First-principles data

Calculations on BaAg<sub>8</sub>Al<sub>4</sub> (space group I4/mmm) with r²SCAN yield a reflectance (λ = 450 nm) of 61 %, a reflectance (λ = 550 nm) of 64 %, a reflectance (λ = 633 nm) of 67 % and a reflectance (λ = 650 nm) of 68 %.
With r²SCAN, we obtain for Ru<sub>3</sub>Ga<sub>2</sub>Ge (space group Cmmm) a modulus of the germanium nuclear quadrupole coupling e²Qq/h of 11.7 MHz and a highest ν<sub>NQR</sub>(Ge) of 1.94 MHz.